Relaxed structures from a DFT study of the reaction O-H* + O-Ti(NMe2)3* → (O)2Ti(NMe2)2* + HNMe2 (later ligand exchange; following O-H* + Ti(NMe2)4 → O-Ti(NMe2)3* + HNMe2; the grafted Ti is bonded to one O of the surface) on Si(100)-(2×1), with one OH and one H on each dimer, and every OH on the same side of the row

They can include metastable forms, forms that only their symmetry keeps from distorting, and reference structures, such as a clean host or a free molecule. Many lattices were held, and may come from another functional. Learned potentials proposed many of the starting structures, and made any amorphous part.

A slab (6 C, 41 H, 3 N, 4 O, 56 Si and 1 Ti atoms), relaxed in r2SCAN+rVV10 with the first 32 atoms held:
111
Lattice="10.8715 0 0 0 10.8715 0 0 0 27.5" pbc="T T F"
H 0.806 0.806 6.005
H 6.239 0.804 6
H 1.912 1.912 6.005
H 7.35 1.914 6
H 3.524 3.524 6.005
H 8.957 3.522 6
H 4.63 4.63 6.005
H 10.068 4.632 6
H 0.804 6.239 6
H 6.242 6.242 6.005
H 7.348 7.348 6.005
H 1.914 7.35 6
H 3.522 8.957 6
H 8.959 8.959 6.005
H 4.632 10.068 6
H 10.066 10.066 6.005
Si 0 0 6.928
Si 5.436 0 6.928
Si 2.718 2.718 6.928
Si 8.154 2.718 6.928
Si 0 5.436 6.928
Si 5.436 5.436 6.928
Si 2.718 8.154 6.928
Si 8.154 8.154 6.928
Si 4.077 1.359 8.287
Si 9.513 1.359 8.287
Si 1.359 4.077 8.287
Si 6.795 4.077 8.287
Si 4.077 6.795 8.287
Si 9.513 6.795 8.287
Si 1.359 9.513 8.287
Si 6.795 9.513 8.287
Si 8.131 0.023 9.642
Si 5.457 2.696 9.642
Si 10.847 2.741 9.643
Si 8.18 5.409 9.64
Si 2.695 5.459 9.641
Si 0.022 8.131 9.64
Si 5.414 8.177 9.64
Si 2.734 10.857 9.644
Si 1.349 1.363 10.928
Si 4.074 4.076 10.918
Si 6.8 6.792 10.91
Si 9.513 9.511 10.916
Si 6.797 1.362 11.076
Si 9.51 4.071 11.082
Si 1.357 6.793 11.075
Si 4.079 9.52 11.069
Si 2.716 2.72 12.242
Si 5.454 5.423 12.226
Si 8.166 8.139 12.229
Si 10.867 10.862 12.245
Si 5.443 0 12.47
Si 8.159 2.706 12.486
Si 0.003 5.428 12.475
Si 2.722 8.158 12.457
Si 9.573 1.266 13.744
Si 4.011 1.429 13.715
Si 1.424 4.007 13.735
Si 6.729 4.14 13.729
Si 4.157 6.727 13.682
Si 9.451 6.856 13.723
Si 6.879 9.436 13.703
Si 1.298 9.575 13.717
Si 2.223 0.499 14.923
Si 4.904 3.243 14.916
Si 3.217 4.966 14.922
Si 7.648 5.945 14.93
Si 5.932 7.654 14.918
Si 10.384 8.646 14.93
Si 0.499 2.203 14.952
Si 8.649 10.332 14.978
H 2.61 0.125 16.318
H 5.206 2.905 16.336
H 8.005 5.586 16.34
H 10.762 8.275 16.33
O 0.052 2.605 16.473
O 2.791 5.437 16.464
O 5.41 8.055 16.455
O 8.116 10.585 16.517
H 3.34 6.138 16.834
H 7.893 3.05 16.884
H 5.958 8.711 16.902
H 8.514 0.42 17.1
H 6.749 1.792 17.359
H 0.522 5.293 17.45
C 7.53 2.465 17.737
H 0.404 0.056 17.935
H 9.966 6.229 17.954
Ti 10.348 2.594 18.211
N 8.617 1.703 18.343
C 10.753 5.542 18.299
H 7.059 3.159 18.45
H 1.97 0.116 18.758
C 0.889 0.256 18.9
N 10.183 4.347 18.888
H 0.497 6.086 19.033
H 7.369 0.2 19.148
N 0.575 1.591 19.371
C 8.149 0.908 19.466
H 0.537 10.359 19.606
H 8.475 5.273 19.723
H 8.975 0.34 19.898
C 9.314 4.622 20.011
H 7.711 1.538 20.259
H 8.899 3.695 20.42
H 2.294 1.84 20.567
C 1.197 1.909 20.633
H 9.863 5.129 20.82
H 0.936 2.924 20.937
H 0.874 1.214 21.424

A slab (6 C, 41 H, 3 N, 4 O, 56 Si and 1 Ti atoms), relaxed in r2SCAN+rVV10 with the first 32 atoms held:
111
Lattice="10.8715 0 0 0 10.8715 0 0 0 27.5" pbc="T T F"
H 0.806 0.806 6.005
H 6.239 0.804 6
H 1.912 1.912 6.005
H 7.35 1.914 6
H 3.524 3.524 6.005
H 8.957 3.522 6
H 4.63 4.63 6.005
H 10.068 4.632 6
H 0.804 6.239 6
H 6.242 6.242 6.005
H 7.348 7.348 6.005
H 1.914 7.35 6
H 3.522 8.957 6
H 8.959 8.959 6.005
H 4.632 10.068 6
H 10.066 10.066 6.005
Si 0 0 6.928
Si 5.436 0 6.928
Si 2.718 2.718 6.928
Si 8.154 2.718 6.928
Si 0 5.436 6.928
Si 5.436 5.436 6.928
Si 2.718 8.154 6.928
Si 8.154 8.154 6.928
Si 4.077 1.359 8.287
Si 9.513 1.359 8.287
Si 1.359 4.077 8.287
Si 6.795 4.077 8.287
Si 4.077 6.795 8.287
Si 9.513 6.795 8.287
Si 1.359 9.513 8.287
Si 6.795 9.513 8.287
Si 8.13 0.026 9.64
Si 5.454 2.698 9.644
Si 10.848 2.739 9.643
Si 8.181 5.409 9.64
Si 2.698 5.457 9.642
Si 0.023 8.129 9.639
Si 5.412 8.176 9.639
Si 2.735 10.857 9.645
Si 1.352 1.364 10.929
Si 4.071 4.075 10.926
Si 6.796 6.791 10.907
Si 9.514 9.516 10.908
Si 6.795 1.364 11.076
Si 9.513 4.07 11.082
Si 1.359 6.791 11.074
Si 4.079 9.518 11.071
Si 5.46 5.418 12.232
Si 8.158 8.15 12.215
Si 0.001 10.859 12.241
Si 2.708 2.724 12.254
Si 5.441 0.002 12.469
Si 8.16 2.706 12.486
Si 0.009 5.424 12.473
Si 2.724 8.153 12.459
Si 9.574 1.259 13.732
Si 4.01 1.429 13.715
Si 6.736 4.137 13.743
Si 4.16 6.721 13.685
Si 9.448 6.863 13.687
Si 6.875 9.441 13.703
Si 1.299 9.572 13.719
Si 1.418 4.007 13.763
Si 2.222 0.499 14.924
Si 4.916 3.225 14.933
Si 3.228 4.962 14.938
Si 7.663 5.96 14.915
Si 5.936 7.653 14.915
Si 10.377 8.635 14.913
Si 0.484 2.189 14.964
Si 8.648 10.332 14.976
H 2.608 0.135 16.323
H 5.239 2.839 16.339
H 8.067 5.653 16.321
H 10.754 8.208 16.294
O 0.03 2.519 16.505
O 2.813 5.453 16.476
O 5.423 8.044 16.458
O 8.112 10.637 16.508
H 3.349 6.175 16.823
H 5.954 8.721 16.895
H 7.866 2.448 16.978
H 8.764 0.112 17.188
H 7.176 4.016 17.428
C 7.595 3.085 17.831
H 0.715 10.765 17.765
H 2.138 3.694 18.053
Ti 10.296 2.376 18.229
H 10.486 9.453 18.202
H 6.792 2.564 18.377
C 10.848 10.445 18.509
N 9.75 0.53 18.595
N 8.739 3.339 18.684
C 2.088 3.417 19.107
H 2.906 2.712 19.325
H 8.341 10.01 19.329
N 0.8 2.841 19.43
H 8.076 5.203 19.404
H 0.494 10.328 19.474
C 8.77 0.119 19.586
H 7.955 0.843 19.638
H 2.271 4.327 19.698
C 8.441 4.234 19.776
H 7.656 3.82 20.43
H 9.334 4.413 20.377
H 9.217 0.025 20.589
C 0.665 2.475 20.823
H 10.551 2.037 21.018
H 1.427 1.741 21.127
H 0.774 3.355 21.476

A slab (6 C, 41 H, 3 N, 4 O, 56 Si and 1 Ti atoms), relaxed in r2SCAN+rVV10 with the first 32 atoms held:
111
Lattice="10.8715 0 0 0 10.8715 0 0 0 27.5" pbc="T T F"
H 0.806 0.806 6.005
H 6.239 0.804 6
H 1.912 1.912 6.005
H 7.35 1.914 6
H 3.524 3.524 6.005
H 8.957 3.522 6
H 4.63 4.63 6.005
H 10.068 4.632 6
H 0.804 6.239 6
H 6.242 6.242 6.005
H 7.348 7.348 6.005
H 1.914 7.35 6
H 3.522 8.957 6
H 8.959 8.959 6.005
H 4.632 10.068 6
H 10.066 10.066 6.005
Si 0 0 6.928
Si 5.436 0 6.928
Si 2.718 2.718 6.928
Si 8.154 2.718 6.928
Si 0 5.436 6.928
Si 5.436 5.436 6.928
Si 2.718 8.154 6.928
Si 8.154 8.154 6.928
Si 4.077 1.359 8.287
Si 9.513 1.359 8.287
Si 1.359 4.077 8.287
Si 6.795 4.077 8.287
Si 4.077 6.795 8.287
Si 9.513 6.795 8.287
Si 1.359 9.513 8.287
Si 6.795 9.513 8.287
Si 8.13 0.026 9.64
Si 5.454 2.697 9.644
Si 10.848 2.739 9.642
Si 8.181 5.409 9.64
Si 2.698 5.457 9.642
Si 0.023 8.13 9.64
Si 5.412 8.176 9.639
Si 2.736 10.856 9.645
Si 1.352 1.364 10.929
Si 4.071 4.074 10.926
Si 6.796 6.791 10.907
Si 9.514 9.516 10.91
Si 6.797 1.364 11.076
Si 9.513 4.07 11.082
Si 1.36 6.79 11.074
Si 4.079 9.518 11.071
Si 5.46 5.417 12.231
Si 8.157 8.15 12.215
Si 0.001 10.86 12.242
Si 2.709 2.722 12.254
Si 5.442 0.002 12.468
Si 8.161 2.706 12.487
Si 0.01 5.423 12.474
Si 2.725 8.152 12.459
Si 9.576 1.261 13.736
Si 4.012 1.429 13.715
Si 6.737 4.138 13.742
Si 4.16 6.719 13.685
Si 9.448 6.863 13.687
Si 6.876 9.441 13.704
Si 1.302 9.572 13.718
Si 1.42 4.005 13.763
Si 2.225 0.498 14.924
Si 4.92 3.224 14.934
Si 3.228 4.958 14.938
Si 7.662 5.962 14.915
Si 5.933 7.654 14.915
Si 10.38 8.634 14.911
Si 0.489 2.189 14.968
Si 8.65 10.331 14.976
H 2.611 0.137 16.324
H 5.247 2.833 16.338
H 8.064 5.653 16.32
H 10.757 8.205 16.291
O 0.045 2.521 16.511
O 2.811 5.445 16.477
O 5.413 8.046 16.455
O 8.119 10.635 16.508
H 3.35 6.164 16.827
H 5.948 8.715 16.899
H 7.873 2.454 16.985
H 8.778 0.106 17.184
H 7.196 4.024 17.446
C 7.611 3.088 17.842
H 0.743 10.759 17.776
H 2.16 3.699 18.098
Ti 10.315 2.364 18.236
H 10.511 9.443 18.189
H 6.806 2.571 18.39
C 10.868 10.433 18.509
N 9.768 0.516 18.59
N 8.759 3.33 18.692
C 2.101 3.408 19.148
H 8.354 9.992 19.303
H 2.923 2.708 19.367
N 0.814 2.816 19.449
H 8.114 5.195 19.424
H 0.503 10.309 19.479
C 8.779 0.099 19.57
H 7.964 0.823 19.619
C 8.47 4.22 19.79
H 2.267 4.312 19.753
H 7.682 3.81 20.442
H 9.366 4.388 20.392
H 9.218 -0.001 20.576
C 0.671 2.426 20.834
H 10.556 1.983 21.015
H 1.433 1.69 21.131
H 0.772 3.295 21.503

A slab (6 C, 41 H, 3 N, 4 O, 56 Si and 1 Ti atoms), relaxed in r2SCAN+rVV10 with the first 32 atoms held:
111
Lattice="10.8715 0 0 0 10.8715 0 0 0 27.5" pbc="T T F"
H 0.806 0.806 6.006
H 6.239 0.804 6
H 1.912 1.912 6.006
H 7.35 1.914 6
H 3.524 3.524 6.006
H 8.957 3.522 6
H 4.63 4.63 6.006
H 10.068 4.632 6
H 0.804 6.239 6
H 6.242 6.242 6.006
H 7.348 7.348 6.006
H 1.914 7.35 6
H 3.522 8.957 6
H 8.959 8.959 6.006
H 4.632 10.068 6
H 10.066 10.066 6.006
Si 0 0 6.928
Si 5.436 0 6.928
Si 2.718 2.718 6.928
Si 8.154 2.718 6.928
Si 0 5.436 6.928
Si 5.436 5.436 6.928
Si 2.718 8.154 6.928
Si 8.154 8.154 6.928
Si 4.077 1.359 8.287
Si 9.513 1.359 8.287
Si 1.359 4.077 8.287
Si 6.795 4.077 8.287
Si 4.077 6.795 8.287
Si 9.513 6.795 8.287
Si 1.359 9.513 8.287
Si 6.795 9.513 8.287
Si 8.131 0.023 9.642
Si 5.457 2.696 9.642
Si 10.847 2.741 9.643
Si 8.18 5.41 9.64
Si 2.696 5.458 9.642
Si 0.023 8.131 9.64
Si 5.414 8.177 9.64
Si 2.735 10.857 9.645
Si 1.348 1.363 10.928
Si 4.074 4.076 10.919
Si 6.8 6.793 10.911
Si 9.513 9.511 10.916
Si 6.796 1.362 11.076
Si 9.511 4.072 11.082
Si 1.357 6.793 11.075
Si 4.079 9.52 11.07
Si 2.716 2.719 12.243
Si 5.453 5.425 12.227
Si 8.166 8.139 12.231
Si 10.867 10.861 12.245
Si 5.443 -0.001 12.471
Si 8.159 2.705 12.484
Si 0.003 5.428 12.475
Si 2.723 8.158 12.458
Si 9.572 1.266 13.743
Si 4.009 1.426 13.716
Si 1.424 4.007 13.737
Si 6.729 4.14 13.727
Si 4.157 6.728 13.686
Si 9.452 6.855 13.724
Si 6.88 9.437 13.704
Si 1.299 9.576 13.716
Si 2.221 0.499 14.926
Si 4.905 3.242 14.912
Si 3.219 4.964 14.922
Si 7.649 5.942 14.929
Si 5.935 7.653 14.92
Si 10.385 8.647 14.929
Si 0.498 2.202 14.951
Si 8.651 10.332 14.98
H 2.602 0.127 16.323
H 5.204 2.908 16.334
H 8.002 5.583 16.339
H 10.763 8.28 16.329
O 0.046 2.6 16.472
O 2.799 5.424 16.469
O 5.426 8.052 16.462
O 8.124 10.581 16.523
H 7.869 3.037 16.85
H 3.37 6.099 16.854
H 5.975 8.714 16.9
H 8.515 0.421 17.102
H 6.74 1.767 17.329
H 0.548 5.276 17.416
C 7.503 2.459 17.708
H 9.977 6.242 17.806
H 0.386 0.095 18.013
Ti 10.316 2.628 18.201
C 10.738 5.563 18.219
N 8.593 1.726 18.342
H 7.008 3.159 18.4
H 1.96 0.203 18.814
N 10.124 4.398 18.824
C 0.879 0.333 18.965
H 0.448 6.131 18.963
H 7.354 0.222 19.154
N 0.551 1.678 19.398
C 8.121 0.944 19.472
H 8.393 5.38 19.538
H 0.546 10.455 19.7
H 8.947 0.392 19.923
C 9.206 4.727 19.892
H 7.666 1.581 20.248
H 8.755 3.821 20.312
C 1.173 2.041 20.647
H 2.271 1.983 20.581
H 9.723 5.254 20.709
H 0.902 3.063 20.921
H 0.86 1.367 21.46

A slab (6 C, 41 H, 3 N, 4 O, 56 Si and 1 Ti atoms), relaxed in r2SCAN+rVV10 with the first 32 atoms held:
111
Lattice="10.8715 0 0 0 10.8715 0 0 0 27.5" pbc="T T F"
H 0.806 0.806 6.006
H 6.239 0.804 6
H 1.912 1.912 6.006
H 7.35 1.914 6
H 3.524 3.524 6.006
H 8.957 3.522 6
H 4.63 4.63 6.006
H 10.068 4.632 6
H 0.804 6.239 6
H 6.242 6.242 6.006
H 7.348 7.348 6.006
H 1.914 7.35 6
H 3.522 8.957 6
H 8.959 8.959 6.006
H 4.632 10.068 6
H 10.066 10.066 6.006
Si 0 0 6.928
Si 5.436 0 6.928
Si 2.718 2.718 6.928
Si 8.154 2.718 6.928
Si 0 5.436 6.928
Si 5.436 5.436 6.928
Si 2.718 8.154 6.928
Si 8.154 8.154 6.928
Si 4.077 1.359 8.287
Si 9.513 1.359 8.287
Si 1.359 4.077 8.287
Si 6.795 4.077 8.287
Si 4.077 6.795 8.287
Si 9.513 6.795 8.287
Si 1.359 9.513 8.287
Si 6.795 9.513 8.287
Si 8.132 0.023 9.641
Si 5.457 2.697 9.642
Si 10.847 2.741 9.643
Si 8.178 5.41 9.64
Si 2.695 5.459 9.641
Si 0.024 8.13 9.64
Si 5.414 8.177 9.641
Si 2.735 10.856 9.644
Si 1.349 1.361 10.928
Si 4.075 4.079 10.919
Si 6.799 6.792 10.911
Si 9.515 9.511 10.913
Si 6.798 1.363 11.075
Si 9.51 4.072 11.081
Si 1.359 6.793 11.076
Si 4.078 9.519 11.069
Si 2.718 2.719 12.239
Si 5.452 5.428 12.231
Si 8.169 8.139 12.225
Si 10.867 10.86 12.246
Si 8.159 2.708 12.485
Si 0.003 5.428 12.473
Si 2.724 8.157 12.461
Si 5.445 10.87 12.466
Si 9.57 1.265 13.743
Si 4.015 1.428 13.71
Si 1.425 4.007 13.732
Si 6.73 4.142 13.73
Si 4.156 6.73 13.696
Si 9.453 6.857 13.719
Si 6.882 9.436 13.694
Si 1.298 9.573 13.719
Si 2.229 0.499 14.917
Si 0.505 2.197 14.939
Si 4.907 3.24 14.914
Si 3.216 4.959 14.925
Si 7.651 5.948 14.926
Si 5.939 7.661 14.921
Si 10.381 8.647 14.93
Si 8.644 10.333 14.98
H 2.614 0.144 16.316
H 5.21 2.898 16.334
H 8.011 5.596 16.336
H 10.752 8.265 16.33
O 0.064 2.589 16.466
O 2.78 5.411 16.469
O 5.455 8.085 16.463
O 8.103 10.585 16.515
H 7.989 3.053 16.858
H 3.34 6.092 16.858
H 6.014 8.754 16.876
H 8.507 0.416 17.107
H 6.782 1.866 17.362
H 0.394 5.305 17.378
C 7.604 2.498 17.722
H 0.276 10.787 17.857
H 9.88 6.139 18.126
Ti 10.424 2.509 18.215
N 8.653 1.678 18.321
C 10.749 5.492 18.321
H 7.183 3.226 18.433
H 1.864 10.696 18.632
C 0.804 0.054 18.809
N 10.345 4.246 18.939
H 0.568 6.048 18.973
H 7.326 0.255 19.141
N 0.619 1.402 19.313
C 8.146 0.92 19.453
H 0.408 10.177 19.513
H 8.938 0.307 19.887
H 8.752 5.038 20.087
H 7.746 1.578 20.241
C 9.657 4.422 20.2
H 2.398 1.49 20.44
C 1.314 1.646 20.553
H 9.354 3.453 20.616
H 1.154 2.675 20.881
H 10.304 4.913 20.943
H 0.968 0.968 21.348

A slab (6 C, 41 H, 3 N, 4 O, 56 Si and 1 Ti atoms), relaxed in r2SCAN+rVV10 with the first 32 atoms held:
111
Lattice="10.8715 0 0 0 10.8715 0 0 0 27.5" pbc="T T F"
H 0.806 0.806 6.006
H 6.239 0.804 6
H 1.912 1.912 6.006
H 7.35 1.914 6
H 3.524 3.524 6.006
H 8.957 3.522 6
H 4.63 4.63 6.006
H 10.068 4.632 6
H 0.804 6.239 6
H 6.242 6.242 6.006
H 7.348 7.348 6.006
H 1.914 7.35 6
H 3.522 8.957 6
H 8.959 8.959 6.006
H 4.632 10.068 6
H 10.066 10.066 6.006
Si 0 0 6.928
Si 5.436 0 6.928
Si 2.718 2.718 6.928
Si 8.154 2.718 6.928
Si 0 5.436 6.928
Si 5.436 5.436 6.928
Si 2.718 8.154 6.928
Si 8.154 8.154 6.928
Si 4.077 1.359 8.287
Si 9.513 1.359 8.287
Si 1.359 4.077 8.287
Si 6.795 4.077 8.287
Si 4.077 6.795 8.287
Si 9.513 6.795 8.287
Si 1.359 9.513 8.287
Si 6.795 9.513 8.287
Si 8.133 0.023 9.641
Si 5.458 2.697 9.642
Si 10.847 2.74 9.643
Si 8.177 5.412 9.643
Si 2.696 5.46 9.64
Si 0.024 8.13 9.639
Si 5.414 8.175 9.642
Si 2.736 10.855 9.645
Si 1.346 1.357 10.928
Si 4.077 4.083 10.918
Si 6.8 6.798 10.918
Si 9.516 9.51 10.912
Si 6.798 1.362 11.074
Si 9.51 4.071 11.08
Si 1.36 6.793 11.075
Si 4.079 9.517 11.072
Si 2.717 2.72 12.232
Si 5.452 5.43 12.238
Si 8.167 8.151 12.232
Si 10.867 10.854 12.249
Si 8.164 2.702 12.485
Si -0.001 5.431 12.47
Si 2.724 8.154 12.465
Si 5.453 10.863 12.465
Si 9.552 1.237 13.744
Si 4.019 1.426 13.693
Si 1.426 4.011 13.727
Si 6.734 4.138 13.731
Si 4.157 6.731 13.708
Si 9.454 6.865 13.716
Si 6.9 9.454 13.713
Si 1.29 9.559 13.727
Si 2.236 0.493 14.899
Si 0.507 2.177 14.89
Si 4.906 3.232 14.907
Si 3.216 4.954 14.928
Si 7.652 5.951 14.92
Si 5.948 7.673 14.92
Si 10.365 8.649 14.946
Si 8.623 10.354 15.085
H 2.618 0.177 16.31
H 5.2 2.867 16.324
H 8.02 5.607 16.331
H 10.773 8.215 16.322
O 0.068 2.548 16.451
O 2.776 5.398 16.478
O 5.502 8.11 16.472
O 8.182 10.66 16.593
H 8.069 3.071 16.766
H 3.319 6.102 16.85
H 6.066 8.803 16.84
H 8.515 0.797 17.431
H 0.265 5.172 17.421
H 10.75 10.619 17.494
H 6.717 2.305 17.611
C 7.727 2.706 17.739
H 1.476 10.118 18.076
N 8.63 1.647 18.218
Ti 10.586 2.307 18.187
H 7.692 3.549 18.438
C 0.506 10.525 18.391
C 0.003 5.266 18.476
H 9.969 5.883 18.565
H 0.826 5.795 18.976
H 0.013 9.783 19.038
N 0.647 0.93 19.071
N 10.669 3.957 19.07
H 7.133 0.655 19.324
C 8.139 1.065 19.473
H 8.802 0.257 19.787
H 2.489 0.511 19.998
C 1.478 0.867 20.248
H 8.091 1.819 20.267
C 10.367 3.999 20.485
H 1.571 1.853 20.707
H 9.458 4.587 20.684
H 10.206 2.989 20.881
H 1.062 0.172 20.994
H 0.319 4.452 21.056

A slab (6 C, 41 H, 3 N, 4 O, 56 Si and 1 Ti atoms), relaxed in r2SCAN+rVV10 with the first 32 atoms held:
111
Lattice="10.8715 0 0 0 10.8715 0 0 0 27.5" pbc="T T F"
H 0.806 0.806 6.006
H 6.239 0.804 6
H 1.912 1.912 6.006
H 7.35 1.914 6
H 3.524 3.524 6.006
H 8.957 3.522 6
H 4.63 4.63 6.006
H 10.068 4.632 6
H 0.804 6.239 6
H 6.242 6.242 6.006
H 7.348 7.348 6.006
H 1.914 7.35 6
H 3.522 8.957 6
H 8.959 8.959 6.006
H 4.632 10.068 6
H 10.066 10.066 6.006
Si 0 0 6.928
Si 5.436 0 6.928
Si 2.718 2.718 6.928
Si 8.154 2.718 6.928
Si 0 5.436 6.928
Si 5.436 5.436 6.928
Si 2.718 8.154 6.928
Si 8.154 8.154 6.928
Si 4.077 1.359 8.287
Si 9.513 1.359 8.287
Si 1.359 4.077 8.287
Si 6.795 4.077 8.287
Si 4.077 6.795 8.287
Si 9.513 6.795 8.287
Si 1.359 9.513 8.287
Si 6.795 9.513 8.287
Si 8.128 0.024 9.639
Si 5.444 2.695 9.644
Si 10.849 2.745 9.641
Si 8.178 5.426 9.645
Si 2.695 5.456 9.645
Si 0.02 8.117 9.638
Si 5.415 8.176 9.644
Si 2.751 10.855 9.639
Si 1.375 1.373 10.907
Si 4.058 4.067 10.934
Si 6.802 6.809 10.931
Si 9.501 9.495 10.901
Si 6.782 1.356 11.071
Si 9.519 4.091 11.076
Si 1.354 6.782 11.081
Si 4.085 9.517 11.078
Si 5.46 5.408 12.22
Si 0.04 10.829 12.165
Si 2.686 2.732 12.285
Si 8.144 8.18 12.272
Si 8.157 2.715 12.438
Si 0.006 5.428 12.506
Si 2.722 8.148 12.454
Si 5.444 10.865 12.493
Si 9.605 1.247 13.573
Si 3.998 1.421 13.723
Si 6.744 4.129 13.726
Si 4.15 6.701 13.663
Si 9.453 6.887 13.725
Si 1.295 9.572 13.7
Si 1.392 3.997 13.832
Si 6.874 9.475 13.803
Si 2.206 0.487 14.927
Si 0.422 2.122 14.946
Si 4.923 3.223 14.917
Si 7.655 5.953 14.913
Si 5.904 7.624 14.92
Si 10.373 8.685 14.936
Si 3.234 4.961 14.964
Si 8.703 10.463 14.981
H 2.572 0.1 16.325
H 5.271 2.844 16.326
H 8.022 5.624 16.326
H 10.818 8.277 16.301
O 8.446 0.277 16.433
O 10.628 2.256 16.445
O 2.9 5.47 16.512
O 5.286 7.877 16.462
H 3.434 6.224 16.794
H 7.072 1.987 17.058
H 5.86 8.352 17.071
Ti 9.556 1.369 17.661
H 7.798 4.151 17.84
N 7.457 2.081 17.999
H 10.613 4.154 17.975
H 8.67 9.38 18.076
H 6.845 0.118 18.417
H 6.181 3.72 18.448
H 10.202 8.552 18.407
C 7.246 3.455 18.471
N 10.282 10.662 18.465
H 1.344 9.842 18.61
C 9.58 9.416 18.68
H 1.24 0.722 18.894
C 6.747 1.114 18.851
H 5.683 1.368 18.938
C 10.503 3.882 19.026
C 0.732 10.641 19.056
N 10.075 2.505 19.164
H 7.617 3.538 19.492
H 0.607 4.037 19.516
H 9.797 4.587 19.5
H 9.303 9.294 19.742
H 7.193 1.122 19.848
H 0.687 10.453 20.142
C 9.931 2.152 20.554
H 9.649 1.101 20.663
H 0.001 2.311 21.106
H 9.168 2.765 21.068

A slab (6 C, 41 H, 3 N, 4 O, 56 Si and 1 Ti atoms), relaxed in r2SCAN+rVV10 with the first 32 atoms held:
111
Lattice="10.8715 0 0 0 10.8715 0 0 0 27.5" pbc="T T F"
H 0.806 0.806 6.006
H 6.239 0.804 6
H 1.912 1.912 6.006
H 7.35 1.914 6
H 3.524 3.524 6.006
H 8.957 3.522 6
H 4.63 4.63 6.006
H 10.068 4.632 6
H 0.804 6.239 6
H 6.242 6.242 6.006
H 7.348 7.348 6.006
H 1.914 7.35 6
H 3.522 8.957 6
H 8.959 8.959 6.006
H 4.632 10.068 6
H 10.066 10.066 6.006
Si 0 0 6.928
Si 5.436 0 6.928
Si 2.718 2.718 6.928
Si 8.154 2.718 6.928
Si 0 5.436 6.928
Si 5.436 5.436 6.928
Si 2.718 8.154 6.928
Si 8.154 8.154 6.928
Si 4.077 1.359 8.287
Si 9.513 1.359 8.287
Si 1.359 4.077 8.287
Si 6.795 4.077 8.287
Si 4.077 6.795 8.287
Si 9.513 6.795 8.287
Si 1.359 9.513 8.287
Si 6.795 9.513 8.287
Si 8.132 0.022 9.642
Si 5.457 2.696 9.642
Si 10.848 2.741 9.643
Si 8.18 5.41 9.641
Si 2.695 5.459 9.641
Si 0.023 8.131 9.64
Si 5.415 8.177 9.641
Si 2.735 10.856 9.645
Si 1.35 1.362 10.928
Si 4.074 4.077 10.918
Si 6.8 6.793 10.912
Si 9.513 9.51 10.916
Si 6.796 1.362 11.076
Si 9.512 4.072 11.082
Si 1.357 6.794 11.075
Si 4.079 9.518 11.071
Si 2.718 2.719 12.242
Si 5.453 5.425 12.228
Si 8.168 8.139 12.233
Si 10.868 10.86 12.244
Si 8.159 2.706 12.483
Si 0.004 5.429 12.476
Si 2.722 8.157 12.46
Si 5.444 10.87 12.47
Si 9.574 1.267 13.739
Si 4.011 1.427 13.715
Si 1.427 4.007 13.735
Si 6.73 4.139 13.727
Si 4.156 6.726 13.689
Si 9.452 6.856 13.727
Si 6.882 9.439 13.706
Si 1.297 9.575 13.719
Si 2.221 0.5 14.923
Si 0.496 2.204 14.947
Si 4.911 3.236 14.919
Si 3.22 4.959 14.928
Si 7.648 5.942 14.93
Si 5.935 7.655 14.921
Si 10.382 8.649 14.934
Si 8.65 10.34 14.983
H 2.607 0.128 16.318
H 5.227 2.891 16.335
H 8.001 5.58 16.339
H 10.76 8.278 16.334
O 0.04 2.608 16.465
O 2.789 5.419 16.47
O 5.422 8.057 16.459
O 8.118 10.608 16.521
H 3.338 6.114 16.852
H 5.972 8.713 16.903
H 7.89 3.075 16.994
H 8.53 0.43 17.107
H 0.418 5.337 17.321
H 6.768 1.798 17.47
C 7.558 2.464 17.842
H 9.875 6.22 17.945
H 0.329 0.028 18.031
Ti 10.392 2.598 18.218
C 10.72 5.572 18.221
N 8.668 1.693 18.393
H 7.106 3.136 18.59
H 1.984 0.099 18.658
C 0.93 0.273 18.918
N 10.259 4.361 18.869
H 0.506 6.149 18.889
H 7.463 0.162 19.209
N 0.696 1.639 19.344
C 8.239 0.878 19.517
H 0.652 10.427 19.707
H 9.083 0.315 19.922
H 8.614 5.233 19.876
C 9.497 4.607 20.075
H 7.813 1.492 20.327
H 2.572 1.943 20.259
C 1.496 2.024 20.481
H 9.15 3.665 20.515
H 1.283 3.057 20.76
H 10.107 5.124 20.831
H 1.293 1.378 21.35
